{"compound": "MnO2", "space_group": "I4/m", "method": "Boltzmann equation in the hybrid HSE06", "share of the lattice thermal conductivity that is tunnelling between modes at 300 K by the Boltzmann equation in HSE06 [%]": 0.37, "mean width of the phonons, as a share of their frequency, at 300 K by the Boltzmann equation in HSE06 [%]": 0.47}
{"compound": "Tm5Rh4Ge10", "space_group": "P4/mbm", "method": "r²SCAN", "remark": "4f levels left out", "theoretical band gap [eV]": 0.00}
{"compound": "Ag2HgGeS4", "space_group": "Pc", "method": "DD-r²SCANH with spin-orbit coupling", "excess of the least direct gap over the band gap by DD-r2SCANH [eV]": 0.00}
{"compound": "ZrSc₂N₃", "space_group": "C2/m", "method": "r²SCAN", "shear modulus [GPa]": 175, "Young's modulus [GPa]": 418}
{"compound": "germanium selenide", "space_group": "Cmcm", "method": "r²SCAN+D4", "share of the heat-carrying phonons' scattering that is by four-phonon collisions at 300 K by the Boltzmann equation in r2SCAN [%]": 27.4, "free path beyond which half of the heat is carried at 300 K by the Boltzmann equation in r2SCAN [nm]": 17.7, "rise in the lattice thermal conductivity in r2SCAN with dispersion forces at 300 K with one isotope of each element [%]": 3.6}
{"compound": "Y3Co4", "space_group": "Immm", "method": "r²SCAN", "shear modulus [GPa]": 38, "Young's modulus [GPa]": 99}
{"compound": "silver aluminum telluride", "space_group": "I-42d", "method": "B3LYP", "theoretical band gap [eV]": 2.21, "lab value": "band gap 2.27 eV (chalcopyrite, 300 K)"}
{"compound": "InCuTi", "space_group": "Cmcm", "method": "r²SCAN", "volume [Å³ per atom]": 16.4}
{"compound": "monoclinic copper germanium sulfide", "space_group": "Cc", "method": "r²SCAN", "electronic permittivity by r2SCAN": 11.30}
{"compound": "HgSbAs", "space_group": "R3m", "method": "r²SCAN+rVV10", "net magnetic moment [μB per atom]": 0.00}
{"compound": "Be₂Co", "space_group": "I4/mmm", "method": "r²SCAN", "volume [Å³ per atom]": 8.3}
{"compound": "Pd₅HfGe", "space_group": "P4/mmm", "method": "Eliashberg theory (on r²SCAN's linear response, with PBEsol's spin-orbit correction)", "Sommerfeld coefficient γ in r2SCAN, with any correction for spin-orbit coupling [mJ/(mol K²)]": 3.32, "superconducting temperature by anisotropic Eliashberg theory in r2SCAN, with any correction for spin-orbit coupling [K]": 0.0, "electron-phonon coupling λ": 0.14, "superconducting temperature by isotropic Eliashberg theory in r2SCAN, with any correction for spin-orbit coupling [K]": 0.0, "product of λ and the phonons' mean square energy in r2SCAN, with any correction for spin-orbit coupling [meV²]": 41, "logarithmic mean energy of the phonons that couple [meV]": 14.3}
{"compound": "ScCuBa₂O₄", "space_group": "P4/mmm", "method": "strained cells' levels (r²SCAN, without spin-orbit coupling)", "electrons' deformation potential [eV]": 1.9}
{"compound": "Ga₉Co₂La (20-21)", "space_group": "P6/mmm", "system": "non-spin-polarized", "method": "r²SCAN", "work function [eV]": 4.30}
{"compound": "La₂SrO₄", "space_group": "Fd-3m", "method": "HSE", "volume [Å³ per atom]": 19.5}
{"compound": "HgAg₂SiSe₂S₂", "space_group": "C2", "method": "HSE", "theoretical least direct gap [eV]": 1.54}
{"compound": "Pd₂Sr₃P₃", "space_group": "Cmcm", "method": "r²SCAN", "theoretical band gap [eV]": 0.00}
{"compound": "Mg3Te2Se", "space_group": "Cmc21", "method": "r²SCAN+rVV10", "density [g/cm³]": 3.66, "energy above competing phases [meV/atom]": 13, "cohesive energy [eV/atom]": 3.36}
{"compound": "MgY₂Si₂", "space_group": "P4/mbm", "method": "r²SCAN", "bulk modulus [GPa]": 81}
{"compound": "WSi", "space_group": "P4/nmm", "method": "r²SCAN", "spin polarisation of the current, negative for the minority spin [%]": 0.00, "lowest plasma frequency of any direction [eV]": 3.40, "highest plasma frequency of any direction [eV]": 3.44, "resistivity times mean free path [10⁻¹⁶ Ω m²]": 25.9, "resistivity times mean free path, along the best axis [10⁻¹⁶ Ω m²]": 25.3, "resistivity times mean free path, along the worst axis [10⁻¹⁶ Ω m²]": 26.2}
{"compound": "ZnMnGa4S8", "space_group": "P-4", "method": "r²SCAN+rVV10", "bulk modulus [GPa]": 50}
{"compound": "Sc₂YN₃", "space_group": "P-3m1", "method": "Boltzmann equation in r²SCAN", "mean lattice thermal conductivity at 300 K by the Boltzmann equation in r2SCAN [W/(m K)]": 15.89, "lattice thermal conductivity in its worst direction at 300 K by the Boltzmann equation in r2SCAN [W/(m K)]": 14.85, "ratio of the best direction's lattice thermal conductivity to the worst's at 300 K by the Boltzmann equation in r2SCAN": 1.11, "mean width of the phonons, as a share of their frequency, at 300 K by the Boltzmann equation in r2SCAN [%]": 1.70, "share of the lattice thermal conductivity that is tunnelling between modes at 300 K by the Boltzmann equation in r2SCAN [%]": 2.64}
{"compound": "(C2H7ON4)(C2N3)", "space_group": "C2/c", "method": "HSE", "theoretical band gap [eV]": 5.55}
{"compound": "ZnHgSeS (01-15)", "space_group": "R3m", "method": "r²SCAN+rVV10", "remark": "may be polar", "surface energy [J/m²]": 0.55}
{"compound": "AlGaCu₂Se₄", "space_group": "I-4", "method": "r²SCAN's bands fitted to HSE06's (with spin-orbit coupling)", "band gap of the bands used, in HSE06 with spin-orbit coupling [eV]": 1.78}
{"compound": "RhHfGe", "space_group": "P-62m", "method": "r²SCAN", "net magnetic moment [μB per atom]": 0.00}
{"compound": "Zr₃SiO₈", "space_group": "P-43m", "method": "r²SCAN", "lattice thermal conductivity in its best direction at 300 K by the Boltzmann equation in r2SCAN [W/(m K)]": 7.40}
{"compound": "CdCu₂SiSe₄ (001)", "space_group": "I-42m", "method": "r²SCAN", "surface energy [J/m²]": 0.30}
{"compound": "GaZnAgTe₃", "space_group": "Cm", "method": "r²SCAN+rVV10", "theoretical band gap [eV]": 0.48}
{"compound": "YCrTeO6", "space_group": "P-31c", "method": "r²SCAN", "largest atomic moment [μB]": 2.39, "magnetisation [T]": 0.00, "lead of parallel spins over the best other order [meV per magnetic atom]": -8}
{"compound": "Al₂La₃", "space_group": "Imm2", "method": "r²SCAN", "formation energy [eV per atom]": -0.38}
{"compound": "AuY₄Te₃", "space_group": "Cmmm", "method": "r²SCAN+rVV10", "shear modulus [GPa]": 31, "Young's modulus [GPa]": 79}